{"compound": "tetragonal PbNi2V2O8 (lead nickel vanadate)", "space_group": "I4_1cd", "method": "r2SCAN+U", "remark": "without LO-TO splitting", "maximum zone-center phonon frequency (no LO-TO splitting) [cm-1]": 907}